Calculations on monoclinic vanadium(III) oxyfluoride (VOF) (No. 10) with r2SCAN+U yield an effective density of valence states at 300 K of 2.9e+19 per cm³ and a distance to the next valence band of its spin of 0.27 eV.